{"compound": "glassy InGaZnO4", "system": "H atom (neighbours In at 1.78 Å (which has 4 O), In at 2.06 Å (5 O); nearest O at 2.45 and 2.71 Å) at an O vacancy holding two H (charge +2; as one H on metal and a hydroxyl; the missing O was bonded to 3 In; nearest metals In at 2.0 Å, In at 2.1 Å, In at 2.3 Å, Zn at 3.1 Å and In at 3.2 Å)", "method": "r2SCAN", "remark": "such values missed their lab check, which had only other elements; a learned potential made the glass", "²H QCC (C_Q) [MHz]": 0.061, "quadrupolar asymmetry parameter ηQ": 0.19}
{"compound": "elementary step cyclo[CCCH2CHCHCHCHCH]* → cyclo[CCCH2CCHCHCHCH]* + H* on the Al/Ir-terminated IrAl(110) surface", "method": "harmonic transition-state theory on RPBE//rev-vdW-DF2", "decadic logarithm of the forward rate coefficient in s⁻¹ at 200 °C": -1.5, "decadic logarithm of the forward rate coefficient in s⁻¹ at 300 °C": 1.1, "decadic logarithm of the forward rate coefficient in s⁻¹ at 400 °C": 2.9, "log10(k_rev/s⁻¹) at 300 °C, per site at unit coverages": 5.5}
{"compound": "Ag at the Σ3 (111)[1-10] symmetric tilt grain boundary of bcc Mo", "system": "substitutional at the most open Mo site, one solute per 0.69 nm²", "method": "r2SCAN", "remark": "this method missed its lab check", "energy of the segregated solute minus that of the solute on a substitutional site in bulk Mo [eV]": -1.32}
{"compound": "amorphous SiO2 with 4.1×10¹⁴ OH/cm²", "system": "full inhibitor layer of trimethoxy(propyl)silane (bound by Si(nPr)(OMe)3 + H* → SiC5H13O2* + CH4O), 1.45 nm² supercell, coverage of 2.8 molecules/nm²", "method": "r2SCAN+rVV10", "remark": "one patch of a glass that a learned potential made; the slab has a lower form; this layer may not form", "mean d(Si-O) of the bonds to the surface [Å]": 1.64, "average Bader charge on each molecule's largest adsorbed fragment [e]": 0.86, "change in surface dipole moment per simulation cell from the uninhibited surface (positive when its positive end faces outward) [e Å]": 0.59}
{"compound": "the gas-phase reaction SnCl3(NEt2) → SnCl2(NEt2) + Cl", "method": "ωB97M-V//PBE0-D3(BJ)", "reaction enthalpy for bond cleavage at 298 K [kJ/mol]": 329.5, "Gibbs free energy change of the reaction at 298 K and 1 bar [kJ/mol]": 286, "Gibbs free energy change of the reaction at 500 K and 1 bar [kJ/mol]": 255, "Gibbs free energy change of the reaction at 700 K and 1 bar [kJ/mol]": 225}
{"compound": "gaseous SiF4(NHMe2)", "system": "name: (dimethylamine)tetrafluorosilicon", "method": "ωB97X-D3(BJ)", "maximum bond angle θ(F-Si-N) [degrees]": 180}
{"compound": "bare copper(110)", "system": "inhibitor layer of butanethiol (bound by BuSH → C4H9S* + ½ H2), 1.08 nm² supercell", "method": "RPBE//r2SCAN+rVV10", "remark": "r2SCAN+rVV10 missed its lab check on layers' densities and losses", "reaction energy per additional molecule on increasing the coverage from 5.6 to 6.5 nm⁻² [eV]": 2.38}
{"compound": "amorphous In-Ga-Zn-O (In:Ga:Zn = 2:1:1)", "system": "Ga atom (bonded to 4 O; 3.68 Å from the defect) at an O vacancy (charge +2; the missing O was bonded to 2 In and 1 Ga; nearest metals In at 2.2 Å, Ga at 2.7 Å, Zn at 2.7 Å, In at 2.7 Å and Zn at 3.0 Å)", "method": "HSE06 on r2SCAN geometries", "remark": "such values missed their lab check; a learned potential made the glass", "C_Q (e²qQ/h) of ⁷¹Ga [MHz]": -21.0}
{"compound": "beta-Si3N4", "space_group": "P63/m", "system": "Si on N's site, on the N site with 3 Si neighbours at a mean 1.73 Å, net spin 1 μB at charge 0 and 0 μB at charge -1, in a metastable form at charge -1", "method": "r2SCAN", "remark": "one charge is never the lowest (negative U); such values missed their lab check", "reorganisation energy λ for q = 0, starting at the q = -1 equilibrium geometry [eV]": 0.70, "Huang–Rhys factor in charge state 0, starting from the geometry of charge state -1": 8.8, "accepting-mode phonon energy ħΩ for charge state 0, along the 0/-1 configuration coordinate [meV]": 68, "reorganisation energy λ for q = -1, starting at the q = 0 equilibrium geometry [eV]": 0.70, "Huang–Rhys factor in charge state -1, starting from the geometry of charge state 0": 8.8, "accepting-mode phonon energy ħΩ for charge state -1, along the 0/-1 configuration coordinate [meV]": 69}
{"compound": "bixbyite In2O3", "system": "Sc_In, 1 × 10²⁰ cm⁻³ neutral defects on C2 indium sites", "method": "r2SCAN + T-matrix and Boltzmann transport", "remark": "this method missed its lab check", "300 K lattice thermal conductivity with phonon MFPs boundary-limited to 20 nm [W/(m·K)]": 3.69, "300 K lattice thermal conductivity with phonon MFPs boundary-limited to 100 nm [W/(m·K)]": 6.19, "300 K lattice thermal conductivity with phonon MFPs boundary-limited to 1000 nm [W/(m·K)]": 10.4}
{"compound": "bare ruthenium(0001)", "system": "reaction Ta(NMe2)5 → C10H29N5Ta* + H* (by C-H scission; Ta(NMe2)5 = pentakis(dimethylamido)tantalum) at a full inhibitor layer of butanethiol (bound by BuSH → C4H9S* + ½ H2; 5.7 per nm²), less one molecule per cell,, cell footprint 1.57 nm², gas pressure set to 10 Pa", "method": "transition-state theory on r2SCAN+rVV10", "remark": "not checked against measurements; from a constrained structure, not a true saddle; with estimated vibrations", "Arrhenius activation energy referenced to the adsorbed state at 250 °C [eV]": 3.99, "log₁₀ of the Arrhenius prefactor for the surface reaction starting from the adsorbed state, in s⁻¹, at 250 °C": 9.6, "log10 of the surface reaction rate constant relative to the adsorbed state, k in s⁻¹, T = 250 °C": -28.9, "log10 of the reaction probability at 250 °C": -42.9}
{"compound": "monoclinic P21/c phase of ZrO2 with 6.25% of its cations replaced by Sr, one adjacent cation plane after another along the c axis of the polar phase, and 3.12% of its O atoms removed for charge neutrality", "system": "unstrained Zr30Sr2O62 supercell", "method": "LDA", "remark": "not checked against measurements", "calculated bandgap energy (counting any defect levels) [eV]": 3.7}
{"compound": "monoclinic (P21/c) ZrO2 with Al on 6.25% and Sc on 6.25% of cation sites and compensating vacancies on 3.12% of O sites", "system": "fully relaxed, single Zr28Al2Sc2O62 SQS", "method": "HSE06 on r2SCAN+rVV10 geometries", "remark": "not checked against measurements; a more distorted form of the stress-free polar phase is lower", "energy relative to the polar orthorhombic Pca2_1 phase [meV per formula unit]": -63.1}
{"compound": "M-phase (P21/c) HfO2 (-111) film with 5 layers of metal ions and vacuum on both sides", "system": "each surface carrying 1 added HCl per 44 Å²", "method": "r2SCAN+rVV10", "remark": "not checked against measurements", "mean nearest-neighbor cation–anion distance in cation layer 1 from the surface (two-face average) [Å]": 2.139, "mean nearest-neighbor cation–anion distance in cation layer 2 from the surface (two-face average) [Å]": 2.126, "mean nearest-neighbor cation–anion distance in cation layer 3 from the surface (two-face average) [Å]": 2.125}
{"compound": "polar orthorhombic (Pca21) ZrO2 with Mg on 3.12% of the cation sites and compensating vacancies on 1.56% of the O sites", "system": "clamped to the polar phase's (111) plane at -2% biaxial strain, in its own lowest orientation, one quasi-random Zr31MgO63 cell", "method": "PBEsol", "remark": "not checked against measurements", "ΔE vs. polar Pca21 film [meV per formula unit]": 0.0}
{"compound": "Ruddlesden-Popper Ba2ZrO4", "system": "(001) film at 0% biaxial strain, space group I4/mmm", "method": "r2SCAN+rVV10", "remark": "not checked against measurements; functionals give different space groups", "deformation energy vs. the unstressed lattice [meV per formula unit]": 0.0, "average in-plane stress (tensile positive) [GPa]": 0.0}
{"compound": "amorphous In-Ga-Zn-O (In:Ga:Zn = 3:2:1)", "system": "O atom (bonded to 3 In and 1 Ga; 2.97 Å from the defect) at interstitial H (charge -1; as a hydroxyl; nearest metals Zn at 2.5 Å, Ga at 2.5 Å, In at 2.7 Å, In at 2.8 Å and Ga at 3.0 Å)", "method": "HSE06 on r2SCAN geometries", "remark": "such values missed their lab check; a learned potential made the glass; metals trap two of the electrons, and in HSE06 such forms are almost never as stable as charge +1; the sign means little, as η is near 1", "C_Q (e²qQ/h) of ¹⁷O [MHz]": 2.19}
{"compound": "isolated Mo adatom on 2 ML of pseudomorphic Ta on W(110)", "method": "r2SCAN+rVV10", "remark": "this method missed its lab check on metal adatoms; the added element's arrangement is assumed", "energy of adsorption from the free atom (negative for stable adsorption) [eV]": -4.419}
{"compound": "amorphous In-Ga-Zn-O (In:Ga:Zn = 3:1:1)", "system": "O atom (bonded to 2 In and 1 Ga at 1.86 to 2.19 Å), melt-quench model no. 2, without defects", "method": "r2SCAN", "remark": "such values missed their lab check; a learned potential made the glass", "C_Q (e²qQ/h) of ¹⁷O [MHz]": 4.79, "quadrupolar asymmetry parameter ηQ": 0.25}
{"compound": "a-InGaO (In:Ga = 3:1)", "system": "O atom (bonded to 3 In at 2.03 to 2.07 Å), melt-quench model no. 2, without defects", "method": "r2SCAN", "remark": "such values missed their lab check; a learned potential made the glass", "C_Q (e²qQ/h) of ¹⁷O [MHz]": 5.41, "quadrupolar asymmetry parameter ηQ": 0.16}
{"compound": "gas-phase reaction Ti(NMe2)4 + SiH4 → TiH(NMe2)3 + SiH3(NMe2)", "method": "CCSD(T)//PBE0-D3(BJ)", "remark": "not checked against measurements", "ΔH_rxn at 298 K [kJ/mol]": 59.9}
{"compound": "amorphous Al2O3 with 7.2×10¹⁴ OH/cm²", "system": "reaction O-H* + Hf(OtBu)4 → O-Hf(OtBu)3* + tBuOH (Hf(OtBu)4 = tetrakis(tert-butoxo)hafnium), 2.22 nm² supercell", "method": "HSE06-D3(BJ)//r2SCAN+rVV10", "remark": "r2SCAN+rVV10 missed its lab check on barriers; an approximate top, which may be no true saddle; one patch of a glass that a learned potential made; other bonds change too; the slab has a lower form", "transition-state energy relative to the separated reactants [eV]": -1.95}
{"compound": "Si2N2O", "space_group": "Cmc21", "system": "vacancy of N next to a vacancy of Si, charge 0, spin 1/2, about C1 symmetry, nucleus: N with 2 Si at 1.71 to 1.72 Å, with the most spin", "method": "HSE06", "local p-channel spin population (PAW-sphere projection) [electrons]": 0.538}
{"compound": "substitutional Pd at the Si site 4.9 Å below the Ni/Si-terminated NiSi(111) surface", "system": "c > a > b cell setting", "method": "r2SCAN+rVV10 on rescaled rev-vdW-DF2 geometries", "remark": "the same calculation in rev-vdW-DF2 missed its lab check on pure metals", "E_sub (Pd replacing Si, solid Pd and Si as references) [eV]": 1.45}
{"compound": "Al(CH3CH(CH2)CH3)_ads + H_ads → Al_ads + CH3CH(CH3)CH3_ads on an Al3Sc(111) slab with a mixed Al/Sc top layer", "method": "harmonic transition-state theory on optB88-vdW//rev-vdW-DF2", "remark": "the same calculation in rev-vdW-DF2 missed its lab check on barriers", "log10(kf/s⁻¹) at 200 °C, per site at unit coverages": -8.6, "log10(kf/s⁻¹) at 300 °C, per site at unit coverages": -4.8, "log10(kf/s⁻¹) at 400 °C, per site at unit coverages": -2.2, "log10(k_rev/s⁻¹) at 300 °C, per site at unit coverages": -3.7}
{"compound": "hydroxylated ZrO2(-111) in the monoclinic phase, with 4.5 bridging OH/nm²", "system": "dichlorobis(cyclopentadienyl)hafnium adsorbed, 1.33 nm² supercell", "method": "transition-state theory on ωB97M-V//r2SCAN+rVV10", "remark": "not checked against measurements; includes a rearrangement of the surface", "Arrhenius Ea for molecular desorption at 250 °C [eV]": 1.66, "log10(k_des/s⁻¹) for molecular desorption at 150 °C": -1.6, "log10(k_des/s⁻¹) for molecular desorption at 250 °C": 2.2, "log10(k_des/s⁻¹) for molecular desorption at 350 °C": 4.8, "log10(k_des/s⁻¹) for molecular desorption at 450 °C": 6.6}
{"compound": "M-phase (P21/c) Hf0.5Zr0.5O2 (001) film with 6 layers of metal ions and vacuum on both sides", "system": "Hf/Zr alternating plane by plane, 1×2 in-plane cell, unpassivated", "method": "r2SCAN+rVV10", "remark": "not checked against measurements; the k-mesh can miss a band edge", "mean electron affinity χ of the two faces, referenced to the bulk conduction band minimum [eV]": 3.66}
{"compound": "CH2NH(a) → CH2N(a) + H(a) on the Si-terminated (10-12) face of TaSi2", "method": "RPBE//rev-vdW-DF2", "remark": "the surface itself rearranges", "transition-state energy relative to the adsorbed reactant [eV]": 0.96, "saddle-point energy with respect to the gaseous reactant [eV]": -0.23}
{"compound": "Cl-terminated Si(100)-(2×1), one Cl per surface dimer atom", "system": "reaction Cl* + MoO2Cl2 → MoO2Cl3* (bound by one of its O in the place of that Cl), 1.18 nm² supercell", "method": "HSE06-D3(BJ)//r2SCAN+rVV10", "remark": "not checked against measurements", "reaction energy before product desorption, relative to the separated reactants [eV]": -0.43}
{"compound": "oxygen vacancy in amorphous In–Ga–O (In:Ga = 2:1)", "system": "site average, EF at the conduction-band edge, referenced to ½O2", "method": "HSE06", "remark": "a learned potential made the glass; not checked against measurements", "E_form, charge state +2 [eV]": 2.50}
{"compound": "reaction Ni(CH2CHCH2)(Cp)* → Ni(cyclo[CCHCHCHCH])(CH2CHCH2)* + H* on Al/Ni-terminated NiAl(110) precovered with 3.2 I per nm²", "system": "surface cell area 0.94 nm²", "method": "RPBE//rev-vdW-DF2", "remark": "the reactant is unbound in this method, so this means little", "transition-state energy relative to the adsorbed reactant [eV]": 1.42}
{"compound": "polar orthorhombic (Pca21) Hf0.5Zr0.5O2 with Gd on 6.25% of the cation sites and compensating vacancies on 1.56% of the O sites", "system": "biaxially strained (-3%) (111) film, single Hf15Zr15Gd2O63 SQS, coherent polarization reversal by exchange of the polar and nonpolar spacer layers", "method": "r2SCAN+rVV10", "mean anion displacement between the two polarization states, relative to the cations [Å]": 0.569, "path-averaged Z* per anion [e]": -1.97}